1. Ba$_{2}$LaPt$_{4}$Sn$_{3}$ (P$\bar{4}$m2): r2SCAN meta-GGA unscreened Drude plasma energy 3.11 eV, minimum unscreened ħω_p over polarizations 2.05 eV, energy of the lowest-lying plasmon 11.96 eV, Q$_{LSP}$ (−ε′/ε″) at 633 nm 0.37, solar absorptance α$_{s}$ (opaque) 48 %, luminous transmittance of a 10 nm thick film 39 %
2. InTi4Se8 (R-3m): r2SCAN+rVV10 unscreened Drude plasma energy 1.91 eV, minimum unscreened ħω_p over polarizations 0.95 eV, energy of the lowest-lying plasmon 18.55 eV, solar absorptance α$_{s}$ (opaque) 60 %, luminous transmittance of a 10 nm thick film 52 %, spectral extent of optical hyperbolicity 0.00 eV